## elemental silicon (#227), struck Si lattice atom, single 11.9 eV recoil along [-0.33 -0.95 -1] in a 144-atom cell at 0 K, 4-fold Si coordination, launched 49° from the vector to a bonded neighbour, initial line of flight passing 0.9 Å from the Si atom 3.7 Å ahead
r2SCAN molecular dynamics results
PE at 37.17 fs, referenced to the perfect lattice: 7.62 eV
PE at 57.37 fs, referenced to the perfect lattice: 9.27 eV
PE at 85.28 fs, referenced to the perfect lattice: 10.54 eV

## aluminium oxide, struck O lattice atom, corundum phase, site bonded to 4 aluminum atoms, 190-atom box at 0 K, one simulation with 46.9 eV transferred to the atom, knock-on in the [0.96 -1 0.04 0.74] direction, 29° from head-on with a bonded neighbor, initial line of flight missing the oxygen atom 2.6 Å ahead by 0.8 Å
r2SCAN molecular dynamics results
PE at 2.84 fs, referenced to the perfect lattice: 7.28 eV
PE at 3.81 fs, referenced to the perfect lattice: 13.62 eV
PE at 5.93 fs, referenced to the perfect lattice: 18.19 eV
PE at 8.52 fs, referenced to the perfect lattice: 14.87 eV
PE at 12.81 fs, referenced to the perfect lattice: 18.99 eV
PE at 19.08 fs, referenced to the perfect lattice: 25.61 eV

## carborundum (#216), struck C lattice atom, PKA bonded to 4 Si, 184-atom supercell, T = 0 K, recoil about 3° off [111] and 68° from the direction to a bonded neighbor, impact parameter 1.6 Å with the Si atom 3.2 Å ahead, single trajectory at a PKA energy of 20.6 eV
HSE06 on r2SCAN geometries results
remark: not checked against measurements
excess potential energy ΔE_pot over the pristine lattice at the trajectory's highest-energy snapshot: 17.73 eV

## WS2, recoiling S atom, 2H polytype, bonded to 3 W, 150-atom cell at 0 K, at r2SCAN+rVV10's lattice, kicked about 3° off the line of one of its bonds, towards that neighbour, 3° from pointing at a bonded neighbour, 47° from the c axis, on a line that passes 0.1 Å from the W atom 2.4 Å ahead, one trajectory after a recoil of 17.2 eV
r2SCAN molecular dynamics results
PE at 445.18 fs, referenced to the perfect lattice: 11.27 eV
PE at 662.82 fs, referenced to the perfect lattice: 10.24 eV
PE at 991.93 fs, referenced to the perfect lattice: 9.10 eV

## SiGe (F-43m), recoiling Ge atom, bonded to 4 Si, 144-atom cell at 0 K, kicked along [0.32 -0.48 1], 26° from pointing at a bonded neighbour, on a line that passes 1.1 Å from the Si atom 2.2 Å ahead, one trajectory after a recoil of 17.2 eV
r2SCAN molecular dynamics results
PE at 59.49 fs, referenced to the perfect lattice: 10.41 eV
PE at 92 fs, referenced to the perfect lattice: 13.35 eV
PE at 131.75 fs, referenced to the perfect lattice: 14.95 eV
PE at 201.3 fs, referenced to the perfect lattice: 12.07 eV
PE at 295.7 fs, referenced to the perfect lattice: 11.33 eV
PE at 444.75 fs, referenced to the perfect lattice: 10.92 eV

## aluminium nitride (#186), struck N lattice atom, hexagonal wurtzite lattice, struck atom bound to 4 aluminum atoms, cell of 192 atoms at 0 K, a single 29.7 eV recoil in the [-0.79 -0.21 1 -0.34] direction, 40° from heading straight for a bonded atom, initial line of flight missing the aluminum atom 1.5 Å ahead by 1.2 Å
r2SCAN results
remark: not checked against measurements
excess potential energy ΔE_pot over the pristine lattice at the trajectory's highest-energy snapshot: 23.76 eV

## magnesium monoxide (#225), struck Mg lattice atom, E_PKA = 35.7 eV, one run, T = 0 K, 184 atoms, CN = 6 (O), initial velocity ≈3° off [110] and 43° off the PKA→bonded neighbor vector, impact parameter b = 0.1 Å to Mg 3.0 Å ahead
r2SCAN molecular dynamics results
PE at 34.86 fs, referenced to the perfect lattice: 19.25 eV
PE at 52.02 fs, referenced to the perfect lattice: 21.47 eV

## carbon (#227), struck C lattice atom, single 35.7 eV recoil along [-1 0.19 0] in a 184-atom cell at 0 K, 4-fold C coordination, launched 47° from the vector to a bonded neighbour, initial line of flight passing 0.7 Å from the C atom 3.5 Å ahead
r2SCAN molecular dynamics results
PE at 2.41 fs, referenced to the perfect lattice: 6.37 eV
PE at 3.47 fs, referenced to the perfect lattice: 10.62 eV
PE at 5.24 fs, referenced to the perfect lattice: 15.24 eV
PE at 7.22 fs, referenced to the perfect lattice: 17.87 eV
PE at 11.22 fs, referenced to the perfect lattice: 26.15 eV
PE at 16.85 fs, referenced to the perfect lattice: 27.27 eV